| Crystal | Space group | Case | Method | Defect formation enthalpy ΔH_f [eV] |
|---|---|---|---|---|
| In8PAs3Sb4 | Pm | neutral As antisite on the Sb site (site 4 of 4), 32-atom host supercell, chemical potentials taken from the elemental phases | PET-OMAD-S (machine-learned potential) | -0.25 |